Relaxed structures from a DFT study of Zr at the (21-31) twin boundary in hcp Ru

They can include metastable forms and reference structures, such as a clean host or a free molecule. Learned potentials proposed many of the starting structures, and made any amorphous part.

A slab (Ru167Zr, net moment 1.4 μB), relaxed in r2SCAN with the first 24 atoms held:
168
Lattice="8.6692 6.1701 0 -6.474 6.1701 0 0 0 36.56" pbc="T T F"
Ru -3.426 5.297 16.71
Ru 1.621 5.297 16.71
Ru 6.669 5.297 16.71
Ru -2.357 2.965 16.772
Ru 2.691 2.965 16.772
Ru 1.265 9.135 16.772
Ru 0.242 3.263 17.549
Ru -1.184 9.433 17.549
Ru 3.864 9.433 17.549
Ru -5.107 6.9 17.895
Ru -0.059 6.9 17.895
Ru 4.989 6.9 17.895
Ru -2.416 6.271 18.692
Ru 2.632 6.271 18.692
Ru 7.679 6.271 18.692
Ru -1.924 2.556 19.03
Ru 3.123 2.556 19.03
Ru 1.697 8.726 19.03
Ru -0.541 4.71 19.712
Ru 4.506 4.71 19.712
Ru 3.08 10.88 19.712
Ru 0.541 2.297 19.809
Ru -0.885 8.467 19.809
Ru 4.162 8.467 19.809
Zr -0.698 5.989 6.292
Ru -5.6 5.982 6.49
Ru 4.497 6.005 6.491
Ru 0.602 3.54 6.634
Ru 4.196 9.727 6.609
Ru -0.891 9.757 6.62
Ru 3.087 3.991 7.233
Ru -1.949 3.86 7.251
Ru 1.695 10.116 7.254
Ru -0.884 1.497 7.42
Ru -2.34 7.741 7.426
Ru 2.721 7.699 7.422
Ru 1.636 1.742 8.124
Ru 5.265 7.907 8.122
Ru 0.233 7.954 8.1
Ru -3.763 5.567 8.175
Ru 1.252 5.567 8.205
Ru 6.308 5.559 8.209
Ru 3.793 5.834 8.944
Ru 2.367 11.98 8.941
Ru -1.269 5.811 8.96
Ru -0.172 3.426 9.076
Ru -1.602 9.601 9.082
Ru 3.454 9.583 9.079
Ru -2.702 3.728 9.811
Ru 2.35 3.713 9.816
Ru 0.921 9.895 9.82
Ru -3.05 7.49 9.981
Ru 2.01 7.489 9.977
Ru 7.055 7.485 9.979
Ru 0.904 1.622 10.701
Ru -0.517 7.78 10.683
Ru 4.528 7.784 10.707
Ru -4.493 5.387 10.825
Ru 0.555 5.382 10.823
Ru 5.606 5.384 10.831
Ru -1.968 5.674 11.556
Ru 3.082 5.67 11.557
Ru 1.654 11.837 11.556
Ru -0.892 3.261 11.706
Ru 4.161 3.259 11.706
Ru 2.734 9.431 11.707
Ru -3.422 3.568 12.403
Ru 1.628 3.569 12.401
Ru 0.204 9.74 12.405
Ru -3.765 7.318 12.572
Ru 1.28 7.316 12.568
Ru 6.332 7.316 12.573
Ru 0.185 1.431 13.316
Ru -1.241 7.6 13.317
Ru 3.804 7.598 13.316
Ru -5.232 5.207 13.441
Ru -0.184 5.207 13.446
Ru 4.862 5.206 13.447
Ru -2.699 5.505 14.161
Ru 2.347 5.505 14.168
Ru 7.395 5.503 14.166
Ru -1.617 3.086 14.28
Ru 3.431 3.086 14.281
Ru 2.005 9.254 14.282
Ru 0.881 3.382 14.971
Ru -0.545 9.552 14.972
Ru 4.505 9.553 14.969
Ru -4.456 7.172 15.221
Ru 0.592 7.174 15.223
Ru 5.64 7.173 15.223
Ru -0.497 1.285 15.955
Ru -0.885 5.069 16.044
Ru -1.922 7.456 15.951
Ru 3.126 7.456 15.956
Ru 2.738 11.239 16.047
Ru 4.163 5.07 16.05
Ru -3.024 4.407 20.519
Ru 2.024 4.407 20.519
Ru 0.597 10.577 20.518
Ru -4.125 6.786 20.627
Ru 0.923 6.786 20.627
Ru 5.971 6.786 20.627
Ru -0.169 0.356 21.378
Ru -1.595 6.526 21.378
Ru 3.452 6.526 21.378
Ru -1.253 2.749 21.593
Ru 3.795 2.749 21.593
Ru 2.368 8.92 21.593
Ru 1.266 2.454 22.278
Ru -0.16 8.624 22.278
Ru 4.888 8.624 22.278
Ru -4.869 4.863 22.37
Ru 0.179 4.863 22.371
Ru 5.226 4.863 22.371
Ru -2.346 4.566 23.111
Ru 2.702 4.566 23.111
Ru 1.276 10.736 23.112
Ru -3.411 6.968 23.261
Ru 1.636 6.968 23.261
Ru 6.684 6.968 23.261
Ru 0.538 0.504 23.981
Ru -0.888 6.674 23.981
Ru 4.16 6.674 23.982
Ru -0.538 2.925 24.153
Ru -1.964 9.096 24.152
Ru 3.083 9.096 24.153
Ru 1.99 2.623 24.861
Ru 0.564 8.793 24.861
Ru 5.611 8.793 24.86
Ru -4.138 5.031 24.991
Ru 0.91 5.031 24.991
Ru 5.958 5.031 24.991
Ru -1.613 4.742 25.731
Ru 3.435 4.742 25.731
Ru 2.008 10.912 25.73
Ru -2.683 7.146 25.862
Ru 2.366 7.147 25.863
Ru 7.413 7.146 25.861
Ru -5.206 6.845 26.583
Ru -0.158 6.845 26.582
Ru 4.89 6.846 26.582
Ru 0.179 3.086 26.747
Ru -1.249 9.256 26.748
Ru 3.8 9.256 26.748
Ru -2.333 2.771 27.479
Ru 2.714 2.773 27.479
Ru 1.287 8.943 27.479
Ru -3.43 5.179 27.616
Ru 1.618 5.179 27.616
Ru 6.666 5.18 27.615
Ru -0.522 1.111 28.449
Ru -0.902 4.924 28.359
Ru 4.144 4.927 28.36
Ru -1.949 7.282 28.445
Ru 3.101 7.286 28.448
Ru 2.72 11.092 28.361
Ru -4.491 7.056 29.139
Ru 0.554 7.057 29.137
Ru 5.611 7.058 29.143
Ru 0.953 3.303 29.304
Ru -0.475 9.473 29.302
Ru 4.575 9.469 29.301
Ru -1.59 2.938 29.938
Ru 3.455 2.931 29.943
Ru 2.019 9.098 29.944
Ru -2.723 5.345 30.065
Ru 2.32 5.348 30.066
Ru 7.369 5.344 30.064

A slab (Ru167Zr, net moment 1.2 μB), relaxed in r2SCAN with the first 24 atoms held:
168
Lattice="8.6692 6.1701 0 -6.474 6.1701 0 0 0 36.56" pbc="T T F"
Ru -3.426 5.297 16.71
Ru 1.621 5.297 16.71
Ru 6.669 5.297 16.71
Ru -2.357 2.965 16.772
Ru 2.691 2.965 16.772
Ru 1.265 9.135 16.772
Ru 0.242 3.263 17.549
Ru -1.184 9.433 17.549
Ru 3.864 9.433 17.549
Ru -5.107 6.9 17.895
Ru -0.059 6.9 17.895
Ru 4.989 6.9 17.895
Ru -2.416 6.271 18.692
Ru 2.632 6.271 18.692
Ru 7.679 6.271 18.692
Ru -1.924 2.556 19.03
Ru 3.123 2.556 19.03
Ru 1.697 8.726 19.03
Ru -0.541 4.71 19.712
Ru 4.506 4.71 19.712
Ru 3.08 10.88 19.712
Ru 0.541 2.297 19.809
Ru -0.885 8.467 19.809
Ru 4.162 8.467 19.809
Ru -5.609 5.988 6.494
Ru -0.56 5.984 6.497
Ru 4.49 5.985 6.495
Ru 0.568 3.568 6.617
Ru -0.846 9.749 6.623
Ru 4.199 9.741 6.618
Ru -1.928 3.945 7.256
Ru 3.121 3.941 7.257
Ru 1.694 10.115 7.255
Ru -0.901 1.529 7.425
Ru -2.318 7.7 7.419
Ru 2.724 7.699 7.423
Ru 1.646 1.754 8.111
Ru 0.218 7.919 8.11
Ru 5.265 7.922 8.115
Ru -3.785 5.567 8.197
Ru 1.265 5.563 8.197
Ru 6.312 5.565 8.199
Ru -1.263 5.82 8.944
Ru 3.785 5.819 8.943
Ru 2.359 11.989 8.944
Ru -0.166 3.413 9.081
Ru -1.591 9.58 9.082
Ru 3.456 9.583 9.082
Ru -2.702 3.725 9.814
Ru 2.347 3.725 9.814
Ru 0.92 9.895 9.815
Ru -3.04 7.487 9.979
Ru 2.007 7.486 9.977
Ru 7.056 7.487 9.979
Ru 0.91 1.617 10.702
Ru -0.517 7.786 10.703
Ru 4.53 7.786 10.702
Ru -4.491 5.386 10.828
Ru 0.556 5.385 10.828
Ru 5.604 5.386 10.828
Ru -1.967 5.671 11.559
Ru 3.081 5.671 11.559
Ru 1.655 11.841 11.559
Ru -0.89 3.261 11.706
Ru 4.158 3.261 11.706
Ru 2.732 9.43 11.706
Ru -3.419 3.569 12.402
Ru 1.629 3.568 12.402
Ru 0.202 9.738 12.402
Ru -3.765 7.316 12.571
Ru 1.283 7.316 12.572
Ru 6.33 7.316 12.572
Ru 0.184 1.429 13.315
Ru -1.242 7.599 13.315
Ru 3.805 7.599 13.315
Ru -5.232 5.205 13.444
Ru -0.184 5.205 13.444
Ru 4.863 5.206 13.444
Ru -2.7 5.505 14.168
Ru 2.348 5.504 14.168
Ru 7.395 5.505 14.168
Ru -1.617 3.084 14.281
Ru 3.431 3.084 14.281
Ru 2.004 9.255 14.281
Ru 0.882 3.383 14.972
Ru -0.545 9.553 14.972
Ru 4.503 9.553 14.972
Ru -4.456 7.173 15.224
Ru 0.592 7.173 15.223
Ru 5.639 7.173 15.223
Ru -0.496 1.285 15.956
Ru -0.885 5.069 16.049
Ru 4.163 5.069 16.049
Ru -1.922 7.455 15.956
Ru 3.125 7.455 15.956
Ru 2.738 11.24 16.049
Ru -3.025 4.407 20.518
Ru 2.024 4.405 20.519
Ru 0.597 10.577 20.517
Ru -4.125 6.787 20.63
Ru 0.923 6.785 20.627
Ru 5.971 6.786 20.627
Ru -0.167 0.356 21.38
Ru -1.596 6.525 21.378
Ru 3.452 6.525 21.377
Ru -1.252 2.749 21.594
Ru 3.795 2.747 21.595
Ru 2.369 8.918 21.592
Ru 1.268 2.453 22.284
Ru -0.16 8.624 22.277
Ru 4.889 8.623 22.278
Ru -4.869 4.861 22.368
Ru 0.178 4.862 22.371
Ru 5.225 4.862 22.369
Ru -2.345 4.566 23.11
Ru 2.702 4.567 23.11
Ru 1.275 10.734 23.109
Ru -3.409 6.969 23.262
Ru 1.636 6.969 23.261
Ru 6.685 6.965 23.259
Ru 0.538 0.503 23.98
Ru -0.888 6.672 23.985
Ru 4.16 6.674 23.978
Ru 3.083 9.094 24.15
Ru -0.538 2.926 24.155
Ru -1.963 9.093 24.152
Ru 1.991 2.62 24.868
Ru 0.563 8.794 24.862
Ru 5.609 8.791 24.864
Ru -4.135 5.03 24.994
Ru 0.911 5.027 24.99
Ru 5.955 5.031 24.991
Ru -1.61 4.745 25.734
Ru 3.434 4.737 25.738
Ru 2.007 10.908 25.721
Ru -2.684 7.146 25.867
Ru 2.363 7.143 25.864
Ru 7.414 7.145 25.86
Ru -5.21 6.846 26.584
Ru -0.154 6.848 26.575
Ru 4.886 6.848 26.581
Ru 0.174 3.078 26.743
Ru 3.802 9.252 26.74
Ru -1.253 9.26 26.762
Ru -2.337 2.771 27.483
Ru 2.71 2.79 27.468
Ru 1.314 8.939 27.457
Ru -3.435 5.18 27.611
Ru 1.627 5.174 27.605
Ru 6.656 5.184 27.607
Ru 2.714 11.091 28.342
Ru -0.533 1.111 28.443
Ru -0.902 4.927 28.362
Ru 4.122 4.912 28.357
Ru -1.955 7.301 28.468
Ru 3.101 7.272 28.452
Ru -4.533 7.004 29.147
Ru 0.544 7.08 29.146
Ru 5.607 7.054 29.147
Ru 0.954 3.33 29.32
Ru -0.407 9.474 29.286
Ru 4.575 9.474 29.306
Ru 2.08 9.1 29.95
Ru -1.605 2.929 29.951
Ru -2.731 5.346 30.059
Ru 2.188 5.312 30.079
Ru 7.379 5.355 30.063
Zr 3.595 2.908 30.206
